Calculated properties

Crystal, Symmetry, Case, Functional, Result
Ti3N4, R-3m, -, PET-OMat-S (machine-learned potential), shear modulus (Hill average) 71.90 GPa; Young's modulus (Hill average) 194.0 GPa; elastic constant C11 397.6 GPa; elastic constant C12 177.1 GPa; elastic constant C13 144.6 GPa; elastic constant C33 257.5 GPa
MgCd2Zn4O7, Cm, +1% isotropic strain within the (001) plane, HSE, "computed smallest direct gap 2.470 eV; energy relative to the unstrained cell 1.532 meV/atom; mean in-plane stress, positive in tension 2.260 GPa"